Calculated properties

compound & case & method & remark & total energy minus the combined energy of 0.5 BaZrO$_{3}$ and 0.5 BaSnO$_{3}$, each in the perovskite structure [meV per formula unit] \\
\hline
perovskite BaZrO3 with 4 Sn for Zr in 8 formula units & one quasi-random cell, stress-free & DFT (LDA) & not checked against measurements & -79.2 \\